DFT results

With DFT-HSE06, we obtain for the Mg–Si complex (Mg_Hf–Si_Hf) in monoclinic HfO2 (space group P21/c) (charge -1, spin 1/2, about C1 symmetry, nucleus: Hf with 7 O at 2.03 to 2.33 Å, 3.51 Å from the atom with the most spin) (remark: this charge is never the stable one; the isotropic part lacks core polarization) a principal ¹⁷⁷Hf hyperfine value (smallest in size) of -8.16 MHz, a principal ¹⁷⁷Hf hyperfine value (middle in size) of -9.95 MHz and a principal ¹⁷⁷Hf hyperfine value (largest in size) of -10.5 MHz.